DFT results

With PBEsol, we obtain for a two-dimensional crystal of YI3 an electron affinity of 3.83 eV.
Calculations on a two-dimensional crystal of ordered PbS0.5Se0.5 (in-plane strain: -0.8%, biaxial) with HSEsol (remark: doubtful) yield an electron affinity of 2.78 eV.
Calculations on a two-dimensional crystal of NpI3 with EV93 yield an electron affinity of 3.88 eV.
With PBEsol, we obtain for a sheet of Bi2Sb2STe5 an electron affinity of 4.45 eV.
Calculations on a two-dimensional crystal of AsSbSeTe2 with PBEsol+D3(BJ) (remark: doubtful) yield an electron affinity of 4.67 eV.
Calculations on a two-dimensional crystal of SnMoS4 (in-plane strain: +3.2%, biaxial) with r2SCAN yield an electron affinity of 5.95 eV.
Calculations on a two-dimensional crystal of MgCl2 (in-plane strain: +1%, biaxial) with r2SCAN yield an electron affinity of 1.69 eV.
Calculations on a two-dimensional crystal of Tl2O with PBEsol yield an electron affinity of 4.11 eV.
With PBEsol, we obtain for a two-dimensional crystal of WSSe (remark: doubtful) an electron affinity of 3.99 eV.
Calculations on a two-dimensional crystal of InSe with r2SCAN yield an electron affinity of 4.27 eV.
Calculations on a two-dimensional crystal of AsTeCl with PBEsol (remark: doubtful) yield an electron affinity of 3.66 eV.
With rSCAN, we obtain for a sheet of BiOI (+2.25% biaxial strain in its plane) an electron affinity of 5.13 eV.
Calculations on a two-dimensional crystal of Bi2Te3 with PBE0@PBE yield an electron affinity of 3.83 eV.
Calculations on a two-dimensional crystal of ZnCl2 (in-plane strain: -0.75%, biaxial) with PBEsol yield an electron affinity of 3.02 eV.
Calculations on a sheet of SnS2 with PBEsol+D3(BJ) yield an electron affinity of 5.20 eV.
With r2SCAN, we obtain for a two-dimensional crystal of CrOCl (ΔL/L_0 = +1% along the in-plane direction orthogonal to a shortest lattice vector, other dimensions clamped) an electron affinity of 5.03 eV.
Calculations on a two-dimensional crystal of CuCl2 (+2.4% in-plane uniaxial strain perpendicular to the shortest lattice vector) with r²SCAN+D4 yield an electron affinity of 6.28 eV.
With WC, we obtain for a sheet of CdSnSeTe (+1% biaxial strain in its plane) (remark: doubtful) an electron affinity of 4.61 eV.
Calculations on a two-dimensional crystal of CdSn5O6 with WC (remark: doubtful) yield an electron affinity of 3.13 eV.
With PBEsol, we obtain for a sheet of As2Se3 (+1.2% biaxial strain in its plane) an electron affinity of 4.60 eV.
Calculations on a two-dimensional crystal of Hg6TeS3Se2 (in-plane strain: +0.8%, biaxial) with SCAN (remark: doubtful) yield an electron affinity of 4.98 eV.
With HSE06, we obtain for a two-dimensional crystal of AmOCl (remark: doubtful) an electron affinity of 4.39 eV.
With PBEsol, we obtain for a two-dimensional crystal of ordered Sn0.5Ge0.5O2 an electron affinity of 5.48 eV.
With HSE06@PBE, we obtain for a two-dimensional crystal of PbI2 (in-plane strain: -0.5%, biaxial) an electron affinity of 3.64 eV.
With LDA, we obtain for a two-dimensional crystal of HfO2 an electron affinity of 3.30 eV.
With mTASK, we obtain for a two-dimensional crystal of Al2Si2P3Br3 (remark: doubtful) an electron affinity of 2.54 eV.
With LDA, we obtain for a two-dimensional crystal of ordered SnS0.5Se0.5 an electron affinity of 3.63 eV.
Calculations on a sheet of HfSn2S6 with PBEsol yield an electron affinity of 5.64 eV.
With r²SCAN+D3(BJ), we obtain for a two-dimensional crystal of TiSn3Se8 (-0.75% in-plane uniaxial strain perpendicular to the shortest lattice vector) an electron affinity of 5.84 eV.
Calculations on a two-dimensional crystal of WMoS3Te with HSE06@PBE (remark: doubtful) yield an electron affinity of 4.20 eV.
With HSE06, we obtain for a two-dimensional crystal of ordered Hf0.75Ti0.25S2 (in-plane strain: +3%, biaxial) an electron affinity of 5.30 eV.
With WC, we obtain for a two-dimensional crystal of SnO an electron affinity of 2.52 eV.